DFT results

We ran PBEsol on VNbIr2O8 (Pmmm, No. 47) and found that its formation enthalpy is -1.69 eV atom⁻¹.
When Sn2Ag3Ni3 (P4mm, No. 99) is calculated with MACE-MPA-0 (machine-learned potential), the formation enthalpy is -0.03 eV atom⁻¹.